DFT results

Compound, System, Functional, Remark, C_Q (e²qQ/h) of ⁶⁷Zn [MHz]
"InGaZnO4 (amorphous, low density, 5.24 g/cm³)", "Zn atom (bonded to 4 O at 1.92 to 2.06 Å), defect-free, quenched sample 2", LAK on r2SCAN geometries, such values missed their lab check; a learned potential made the glass, -26.2